compound  symmetry  case  functional  remark  result
clean AlN(10-10)  -  band of the rock of NH2 bonded to Al and N (mixed with the twist of NH2 bonded to Al and N; one mode per cell) at the reacting site after the step N2H4(g) → N2H3* + H* (at two bonded surface atoms (bare Al and bare N)), 1.2 nm² cell  r2SCAN+rVV10  the product may have lower forms  harmonic frequency ω 751 cm⁻¹; harmonic wavenumber after deuteration (H → D) 607 cm⁻¹
hydroxylated MgO(111), with 13.1 bridging OH per nm²  -  band of the antisymmetric Mo-O stretch of O bonded to Mo (one mode per cell) at the reacting site after the step O-H* + MoO2Cl2 → O-MoO2Cl* + HCl, 0.9 nm² surface cell  PBEsol  such values missed their lab check in r2SCAN+rVV10; the product may have lower forms  harmonic frequency ω 933 cm⁻¹
clean Si(111)-2×2 with adatoms  -  band of the antisymmetric deformation of GeH3 bonded to Si (2 modes per cell) at the reacting site after the step GeH4(g) → GeH3* + H* (at an adatom and the nearest rest atom (bare Si and bare Si)), 1.5 nm² cell  rev-vdW-DF2  the product may have lower forms  mean harmonic wavenumber weighted by IR intensity 846 cm⁻¹
amorphous Al2O3 with 7.2 OH per nm²  -  band of the bend of OH bonded to two Al (the 6th highest in wavenumber of 6 such; one mode per cell), 1.1 nm² cell  rev-vdW-DF2  such values missed their lab check in r2SCAN+rVV10; one small patch, and a learned potential made the glass  harmonic frequency ω 713 cm⁻¹
α-cristobalite SiO2(101) with 4.9 single silanols per nm²  -  band of the bend of CH bonded to two C and Hf (the 6th highest in wavenumber of 6 such; 3 modes per cell) at the reacting site after the step O-Hf(C5H5)(NMe2)2* → O-HfH(C5H5)(NMe2)* + MeN=CH2 (earlier: HfCp(NMe2)3 binds at O-H and loses NMe2 as HNMe2), 1.6 nm² cell  r2SCAN+rVV10  such values missed their lab check in r2SCAN+rVV10; the product may have lower forms  mean harmonic wavenumber weighted by IR intensity 827 cm⁻¹; harmonic wavenumber after deuteration (H → D) 641 cm⁻¹
monoclinic ZrO2  -  C_{O}-H_{i} pair, charge -1, at a 4-fold site of O, C1 symmetry, local vibrational mode: the highest of 2, mainly a stretch of C-H  HSE06 at r2SCAN's lattice  the structure may be metastable in r2SCAN  harmonic frequency ω 2993 cm⁻¹
H-covered 3C-SiC(001)-2×1  -  band of the Si-H stretch of SiH bonded to two C and Si (2 modes per cell) at the reacting site before the step CH3(g) + H* → CH4(g) (at a surface Si atom), 1.5 nm² surface cell  r2SCAN+rVV10  -  mean harmonic wavenumber weighted by IR intensity 2193 cm⁻¹; anharmonic wavenumber estimated from a Morse potential 2115 cm⁻¹; harmonic wavenumber after deuteration (H → D) 1577 cm⁻¹
hydroxylated bixbyite-type In2O3(111) (3.4 bridging OH nm⁻²)  -  band of the O-H stretch of OH bonded to two In (3 modes per cell), 1.8 nm² surface cell  r2SCAN+rVV10  such values missed their lab check in r2SCAN+rVV10  mean harmonic wavenumber weighted by IR intensity 3802 cm⁻¹; anharmonic wavenumber estimated from a Morse potential 3614 cm⁻¹; harmonic wavenumber after deuteration (H → D) 2768 cm⁻¹
gaseous [LiF]2  -  name: lithium fluoride dimer  ωB97X-D3(BJ)  -  harm. freq. (mode 1/6, ascending) 294 cm⁻¹; harm. freq. (mode 2/6, ascending) 372 cm⁻¹; harm. freq. (mode 3/6, ascending) 564 cm⁻¹; harm. freq. (mode 4/6, ascending) 578 cm⁻¹; harm. freq. (mode 5/6, ascending) 675 cm⁻¹; harm. freq. (mode 6/6, ascending) 680 cm⁻¹
β-Si3N4(0001) surface terminated with 6.0 NH2 and 6.0 NH per nm²  -  gain peak (mostly the antisymmetric N-H stretch of weakly hydrogen-bonded NH2 bonded to Si) in the infrared difference spectrum (after less before, reacting groups only, field normal to the surface, 20 cm-1 line width) of the step N-H* + SiMe3Cl → N-SiMe2Cl* + CH4, 1.5 nm² surface cell  r2SCAN+rVV10  such values missed their lab check in r2SCAN+rVV10; the product may have lower forms  harmonic frequency ω 3583 cm⁻¹
hydroxylated monoclinic HfO2(-111) with terminal and bridging OH densities of 2.3 and 2.3 nm⁻² respectively  -  band of the rock of CH3 bonded to C (mixed with the twist of CH2 bonded to C and Zn; wag of CH2 bonded to C and Zn; the lower in wavenumber of 2 such; 2 modes per cell) at the reacting site after the step O-H* + ZnEt2 → O-ZnEt* + C2H6, 1.3 nm² surface cell  r2SCAN+rVV10  such values missed their lab check in r2SCAN+rVV10; the product may have lower forms  mean harmonic wavenumber weighted by IR intensity 935 cm⁻¹; harmonic wavenumber after deuteration (H → D) 687 cm⁻¹
C  Fd-3m  As on C's site next to interstitial C, charge 0, Cs symmetry, local vibrational mode: the highest of 4 found about its light atoms, mainly a stretch of C-C  HSE06 at r2SCAN's lattice  the defect's name may not fit its relaxed structure; the defect has a further local mode, which wasn't calculated  harmonic frequency ω 1859 cm⁻¹
HfZrO4  Pc  Y_{Zr}-H_{i} pair, polar orthorhombic phase, Hf and Zr in alternate (001) planes, charge -2, C1 symmetry, local vibrational mode: the 2nd highest of 3  PBEsol at r2SCAN's lattice  -  harmonic vibrational frequency (96-site supercell, single k-point) 1222 cm⁻¹
gaseous SiHCl⁺  -  doublet, cation of: chlorosilylene  ωB97X-D3(BJ)  -  harm. freq. (mode 1/3, ascending) 645 cm⁻¹; harm. freq. (mode 2/3, ascending) 697 cm⁻¹; harm. freq. (mode 3/3, ascending) 2110 cm⁻¹
clean (0001) surface of ruthenium  -  band of the Ru-O stretch of O bonded to Mo and Ru (mixed with the skeletal bend at Mo bonded to Cl, two O and three Ru; Mo-Cl stretch of Cl bonded to Mo; the higher in wavenumber of 2 such; one mode per cell) at the reacting site after the step MoO2Cl2 → MoO2Cl* + Cl*, 1.0 nm² surface cell  rev-vdW-DF2  such values missed their lab check in r2SCAN+rVV10; the product may have lower forms  harmonic frequency ω 418 cm⁻¹
2H-WSe2  P6_3/mmc  v_{Se}-H_{i} pair, 2H polytype, at the measured lattice, charge +1, C3v symmetry, local vibrational mode: the highest of 2  r2SCAN  -  harmonic frequency ω 1044 cm⁻¹; wavenumber ν̃ in the harmonic approximation for ²H on the defect's H site 740 cm⁻¹